Relaxed structures from a DFT study of these cases:
- bulk wurtzite AlN; stress-free
- bulk fcc Pt; stress-free
- a shorted capacitor of wurtzite AlN (0001) between Pt(111) electrodes; 8 cation planes thick, fcc Pt strained to fit the film, abrupt single-domain model

They can include metastable forms, forms that only their symmetry keeps from distorting, and reference structures, such as a clean host or a free molecule. Many lattices were held, and may come from another functional. Learned potentials proposed many of the starting structures, and made any amorphous part.

A periodic stack of film and electrode (24 Al, 25 N and 20 Pt atoms), relaxed in r2SCAN+rVV10 with its third lattice vector free:
69
Lattice="0 5.3705 0 -4.651 2.6853 0 -2.3314 -0.9556 32.6115" pbc="T T T"
Al -1.432 2.49 0.034
Al -4.529 7.862 0.035
N -2.98 5.176 1.822
N -4.533 2.49 1.924
N -1.43 2.487 1.923
Al -1.443 0.692 2.472
Al -2.981 3.398 2.467
Al -4.519 6.062 2.468
N -1.438 0.695 4.371
N -2.98 3.394 4.368
N -4.523 6.065 4.368
Al -4.531 2.49 4.94
Al -1.43 2.49 4.94
Al -2.981 5.175 4.964
N -4.531 2.489 6.843
N -1.43 2.49 6.843
N -2.981 5.175 6.858
Al -1.428 0.7 7.428
Al -2.981 3.382 7.427
Al -4.533 6.071 7.429
N -1.429 0.7 9.33
N -2.982 3.383 9.326
N -4.533 6.072 9.331
Al -4.53 2.492 9.914
Al -1.433 2.491 9.911
Al -2.981 5.174 9.906
N -4.53 2.493 11.818
N -1.436 2.492 11.812
N -2.982 5.173 11.806
Al -1.437 0.701 12.39
Al -2.981 3.39 12.405
Al -4.532 6.066 12.385
N -1.438 0.702 14.287
N -2.981 3.395 14.319
N -4.532 6.061 14.276
Al -4.546 2.474 14.851
Al -1.42 2.486 14.877
Al -2.986 5.199 14.897
N -4.546 2.455 16.729
N -1.425 2.483 16.782
N -2.981 5.211 16.818
Al -2.998 3.381 17.233
Al -1.393 0.699 17.399
Al -4.557 6.077 17.46
N -3.261 3.417 19.079
Pt -5.108 3.476 19.744
Pt -4.888 6.145 19.961
Pt -2.601 4.788 20.341
Pt -2.616 2.085 20.375
Pt -1.757 0.718 22.57
Pt -4.102 4.729 22.612
Pt -4.114 2.047 22.694
Pt -1.765 3.4 22.734
Pt -2.926 0.195 25.028
Pt -5.248 4.228 24.983
Pt -5.256 1.54 25.142
Pt -2.932 2.877 25.178
Pt -6.431 3.578 27.375
Pt -4.06 4.939 27.417
Pt -4.072 2.271 27.608
Pt -6.37 6.276 27.601
Pt -5.333 4.211 29.657
Pt -3.135 0.116 30.032
Pt -5.357 1.651 30.038
Pt -2.905 2.791 30.056
N -5.312 2.368 32.09
N -6.914 5.146 32.089
N -3.708 5.146 32.077
Al -5.313 4.217 32.475

A periodic stack of film and electrode (24 Al, 25 N and 20 Pt atoms), relaxed in r2SCAN+rVV10 with its third lattice vector free:
69
Lattice="0 5.3705 0 -4.651 2.6853 0 -0.1362 0.2565 32.5662" pbc="T T T"
Al -1.372 2.381 0.043
N -2.953 5.005 1.837
N -1.39 2.317 1.912
N -4.512 7.693 1.864
Al -2.958 3.22 2.465
Al -4.49 5.904 2.477
Al -1.407 5.891 2.477
N -2.954 3.219 4.356
N -4.494 5.902 4.363
N -1.403 5.895 4.363
Al -1.401 2.321 4.951
Al -2.951 5.004 4.967
Al -4.5 7.692 4.962
N -1.401 2.321 6.841
N -4.501 7.692 6.848
N -2.951 5.005 6.851
Al -2.95 3.215 7.446
Al -4.503 5.9 7.445
Al -1.401 5.902 7.445
N -2.951 3.217 9.333
N -4.503 5.902 9.331
N -1.401 5.903 9.332
Al -1.401 2.323 9.932
Al -2.952 5.008 9.93
Al -4.502 7.693 9.93
N -1.402 2.324 11.818
N -2.954 5.009 11.818
N -4.503 7.694 11.818
Al -2.954 3.219 12.417
Al -4.504 5.905 12.42
Al -1.403 5.904 12.416
N -2.954 3.22 14.305
N -4.505 5.906 14.31
N -1.403 5.906 14.303
Al -1.407 2.323 14.909
Al -2.95 5.01 14.906
Al -4.505 7.701 14.908
N -1.405 2.323 16.801
N -2.954 5.013 16.795
N -4.506 7.698 16.8
Al -4.505 5.906 17.399
Al -2.953 3.223 17.459
Al -1.405 5.905 17.47
Pt -4.496 3.236 19.746
Pt -2.158 4.551 19.741
Pt -2.196 1.877 19.778
Pt -4.5 5.908 19.873
Pt -3.644 4.457 22.217
Pt -1.32 5.803 22.154
Pt -1.336 3.116 22.325
Pt -3.651 7.147 22.333
Pt -0.18 1.205 24.558
Pt -2.515 5.226 24.561
Pt -2.505 2.543 24.82
Pt -0.179 3.888 24.776
Pt -1.33 5.863 26.859
Pt -3.643 4.5 26.978
Pt -1.312 3.185 27.284
Pt -3.637 7.208 27.325
Pt -0.238 1.224 29.261
Pt -2.563 5.241 29.282
Pt -0.225 3.828 29.765
Pt -2.685 2.694 30.01
N -1.675 6.416 30.635
N -3.059 3.427 32.023
N -4.652 6.165 31.952
N -1.537 6.179 32.023
Al -3.142 5.225 32.485
Al -4.594 7.91 32.529
